DFT results

formula  symmetry  system  functional  remark  result
Ti2N2FBr  -  sheet, +1.5% biaxial strain in its plane  PET-OMat-S (machine-learned potential)  -  energy relative to the unstrained cell 5.986 meV/atom; mean in-plane stress, positive in tension 2.910 N/m
Nb2CS2  -  sheet, +2% uniaxial strain along a shortest lattice vector  PET-OMat-S (machine-learned potential)  -  energy relative to the unstrained cell 4.134 meV/atom; uniaxial stress, positive in tension 3.499 N/m
4H-carborundum  -  -2.4% equibiaxial strain in (0001), other strain components zero  r²SCAN  -  energy relative to the unstrained cell 25.14 meV/atom; mean in-plane stress, positive in tension -17.01 GPa
Mg3ZnO4  Pmm2  -0.75% biaxial strain in the (010) plane  rigid-ion Morse (force field)  -  energy relative to the unstrained cell 1.100 meV/atom; mean in-plane stress, positive in tension -2.141 GPa
ordered CsTlBr1.5Cl1.5  Fmm2  +0.8% uniaxial deformation along [010]  MACE-MPA-0 (machine-learned potential)  -  energy relative to the unstrained cell 0.174 meV/atom; uniaxial stress, positive in tension 0.174 GPa
rock-salt HfC  Fm-3m  +0.5% uniaxial strain along [001]  SevenNet-l3i5 (machine-learned potential)  -  energy relative to the unstrained cell 0.439 meV/atom; uniaxial stress, positive in tension 2.218 GPa
IrCo4Al7  Pmmm  +0.5% biaxial strain in the (001) plane  PET-OMat-S (machine-learned potential)  -  energy relative to the unstrained cell 0.806 meV/atom; mean in-plane stress, positive in tension 1.716 GPa
VMo4Si10  I4/mmm  -1.6% uniaxial deformation along [001]  PET-OMAD-S (machine-learned potential)  -  energy relative to the unstrained cell 4.593 meV/atom; uniaxial stress, positive in tension -7.184 GPa
SiGe3  P3m1  +1.5% biaxial strain in the (0001) plane, other dimensions held  Tersoff (force field)  -  energy relative to the unstrained cell 6.162 meV/atom; mean in-plane stress, positive in tension 2.906 GPa
AgZn2InSe4  Pm  -1.2% (001) biaxial strain  PET-MAD-S 1.6 (machine-learned potential)  -  energy relative to the unstrained cell 1.851 meV/atom; mean in-plane stress, positive in tension -0.977 GPa
ZrNiGe2  Pmn2_1  +2% (010) biaxial strain  MACE-MPA-0 (machine-learned potential)  -  energy relative to the unstrained cell 6.095 meV/atom; mean in-plane stress, positive in tension 2.933 GPa
delta′-dititanium nitride  -  -0.75% (001) biaxial strain  GFN1-xTB (tight binding)  -  energy relative to the unstrained cell 0.855 meV/atom; mean in-plane stress, positive in tension -1.709 GPa
ThIr2Si2  P4/nmm  +3% equibiaxial strain in (001), other strain components zero  SevenNet-0 (machine-learned potential)  -  energy relative to the unstrained cell 32.01 meV/atom; mean in-plane stress, positive in tension 8.738 GPa
Co2Pd  Immm  +3% equibiaxial strain in (001), other strain components zero  SevenNet-0 (machine-learned potential)  doubtful: it relaxed to a cell whose proportions differ from the given one's by over 8%  energy relative to the unstrained cell 26.03 meV/atom; mean in-plane stress, positive in tension 10.35 GPa
ordered In0.5Ga0.5P0.5Sb0.5  P3m1  +0.5% (0001) biaxial strain  PET-OMat-S (machine-learned potential)  -  energy relative to the unstrained cell 0.493 meV/atom; mean in-plane stress, positive in tension 0.561 GPa
rhombohedral Al4C3  R-3m  -1.5% biaxial strain in the (0001) plane  WC  -  energy relative to the unstrained cell 7.342 meV/atom; mean in-plane stress, positive in tension -6.971 GPa
BaNi2GeAs  C2/m  uniaxially strained by +2% along [010], zero transverse strain  SevenNet-0 (machine-learned potential)  -  energy relative to the unstrained cell 2.875 meV/atom; uniaxial stress, positive in tension 2.250 GPa
ordered In0.2Ga0.8As  R3m  -0.8% uniaxial deformation along [1-100]  GGA-PBE  -  energy relative to the unstrained cell 0.483 meV/atom; uniaxial stress, positive in tension -0.729 GPa
cubic gallium monoarsenide  -  +1% uniaxial deformation along [111]  bond-order (force field)  -  energy relative to the unstrained cell 0.836 meV/atom; uniaxial stress, positive in tension 1.182 GPa
Al2TaNbO8  Cm  +1% biaxial strain in the (010) plane  MACE-MPA-0 (machine-learned potential)  -  energy relative to the unstrained cell 2.321 meV/atom; mean in-plane stress, positive in tension 2.976 GPa
ordered In0.5Ga0.5N  P3m1  -1% (0001) biaxial strain  SevenNet-l3i5 (machine-learned potential)  -  energy relative to the unstrained cell 2.525 meV/atom; mean in-plane stress, positive in tension -2.959 GPa
strontium nitride chloride  R-3m  +2% (0001) biaxial strain  CHGNet 0.3.0+D3(BJ) (machine-learned potential)  -  energy relative to the unstrained cell 4.636 meV/atom; mean in-plane stress, positive in tension 1.537 GPa
ScPb2TaO6  Amm2  +2% equibiaxial strain in (001), other strain components zero  PET-OMat-S (machine-learned potential)  -  energy relative to the unstrained cell 9.518 meV/atom; mean in-plane stress, positive in tension 5.082 GPa
HfWTi2O8  Cmmm  -3% uniaxial strain along [100]  PET-OMat-S (machine-learned potential)  -  energy relative to the unstrained cell 14.39 meV/atom; uniaxial stress, positive in tension -13.58 GPa